First-principles data

Calculations on TiCoSn (F-43m) with BEEF-vdW yield an enthalpy of formation of -0.25 eV atom⁻¹.